Computed values

Within DFT (r2SCAN), a neutral V_Se center in ordered ScSe₀.₂₅S₀.₇₅ (Cmmm, no. 65) (supercell size: 32 atoms) is found to have a mean outward shift of the defect site's first shell of neighbours of -0.048 Å and a largest shift of a host atom of 0.062 Å.